Calculated properties

| crystal | symmetry | case | functional | remark | result |
|---|---|---|---|---|---|
| ZrYTe$_{2}$ | #166 | - | DFT-r2SCAN | - | solar absorptance α$_{s}$ (flat surface) 41 %; visible light transmission (VLT) at 10 nm film thickness 62 %; localized surface plasmon resonance quality factor −ε$_{1}$/ε$_{2}$ at 532 nm 0.61; optical reflectivity at a wavelength of 532 nm 45 % |
| AgTlGeTe$_{3}$(111) surface | #9 | - | DFT-r2SCAN | perhaps lowered by a distortion | surface energy σ 0.13 J/m2 |
| Ti$_{2}$GaLiO$_{6}$ | #8 | - | DFT-r2SCAN | - | electronic dielectric permittivity ε$_{el}$ (r2SCAN meta-GGA) 4.89 |
| W$_{2}$SnTi$_{2}$PbO$_{12}$ | #7 | - | DFT-r2SCAN | - | V/N 12.3 Å^3/atom |
| HfRu2Ir2Ga2Al | R3m | - | r²SCAN+rVV10 | - | bulk modulus K 240 GPa |
| HgMgTe$_{2}$ | #160 | - | Boltzmann equation in r²SCAN+rVV10 | - | Wigner coherence term as a fraction of the total lattice thermal conductivity at 300 K (r2SCAN, Boltzmann transport) 5.00 %; κ$_{L}$,max/κ$_{L}$,min at 300 K (r2SCAN, BTE) 1.57; smallest principal value of the lattice thermal conductivity tensor at 300 K from the Boltzmann transport equation with r²SCAN 1.13 W/m-K; mean relative phonon linewidth at 300 K (BTE, r2SCAN) 5.80 %; mean κ$_{lat}$ at T = 300 K obtained by solving the phonon Boltzmann equation with r2SCAN force constants 1.56 W/m-K |
| InMg$_{2}$LiSb$_{4}$ | #7 | - | DFT-r2SCAN | - | net magnetization 0.00 μ_B/atom |
| magnesium polonide (MgPo) | #166 | - | DFT-r2SCAN | - | V/N 28.9 Å^3/atom |
| In$_{6}$Rb$_{2}$As$_{4}$Se | #42 | temperature: 600, bands: hse06, carriers: holes, doping: 19 | strained cells' levels (r²SCAN, without spin-orbit coupling) | - | hole deformation potential 0.7 eV |
| HfGe | Cmcm | - | DFT-r2SCAN | - | D$_{calc}$ 11.51 g cm⁻³; energy above the lowest-energy combination of other phases 23 meV/atom; cohesive energy 5.79 eV atom⁻¹; DOS at E$_{F}$ 0.30 per eV per atom |
| CuLi$_{2}$Si$_{2}$ | #141 | - | DFT-PBEsol | - | bulk modulus K 78 GPa |
| BiCsSb | #12 | temperature: 600, bands: hse06, carriers: holes, doping: 19 | perturbation theory (r²SCAN) | - | ε$_{inf}$ specified in the AMSET settings 9.2 |